Computed values

[r²SCAN] Ti₂PSe₂ in P6₃mc, #186, (0001) slab: γ_surf = 0.06 J/m^2